Calculated properties

RuAgO3 (Pmmm), neutral Ru vacancy, 30-atom cell, from the pure elements | HSE06 (remark: doubtful: it includes the strain energy of another functional's geometry) | formation enthalpy 4.07 eV
TiNi2Al (P6_3/mmc, No. 194), neutral antisite Ni on the Ti sublattice (NiTi), 32-atom cell, from the pure elements | r2SCAN+rVV10 | formation enthalpy 2.09 eV
Ca2BiAs (P4/mmm, No. 123), neutral Bi vacancy defect (VBi), 32-atom cell, from the pure elements | r2SCAN | formation enthalpy 1.08 eV
ScPdNi4 (F-43m, No. 216), neutral antisite Ni on the Pd sublattice (NiPd), 24-atom cell, from the pure elements | PBEsol | formation enthalpy 0.83 eV
Sb2S2Se (C2/m, No. 12), neutral S vacancy defect (VS) (2-fold site), 30-atom cell, from the pure elements | r2SCAN+D3(BJ) (remark: doubtful: it includes the strain energy of another functional's geometry) | formation enthalpy 1.72 eV
AgCu4Sn (F-43m, No. 216), neutral Cu vacancy defect (VCu), 24-atom cell, from the pure elements | MS-PBEl (remark: doubtful: it includes the strain energy of another functional's geometry) | formation enthalpy 0.91 eV
TiMoSi2C4 (P3m1, No. 156), neutral Si vacancy defect (VSi) (site 2 of 2), 32-atom cell, from the pure elements | PET-OMat-S (machine-learned potential) | formation enthalpy 3.99 eV
Mg6ZnGa (Amm2, No. 38), neutral Zn vacancy defect (VZn), 32-atom cell, from the pure elements | r2SCAN+D4 (remark: doubtful: it includes the strain energy of another functional's geometry) | formation enthalpy 0.88 eV